(11-20)-oriented Co2NiAl3 surface [P3m1, No. 156], thickness t = 6.7 Å / HISS / density of states within about 0.2 eV of the Fermi level: 0.204 states/eV per atom / spin polarisation near the Fermi level: 5.32 % / largest spin moment on one atom: 1.958 μB
Ti2Ru5Al3 [P2/m, No. 10] / r2SCAN / lattice constant a: 6.708 Å / lattice constant b: 3.045 Å / lattice constant c: 6.720 Å / density: 8.252 g/cm³ / mean distance to the nearest neighbour: 2.602 Å / β of the conventional cell: 90.06 °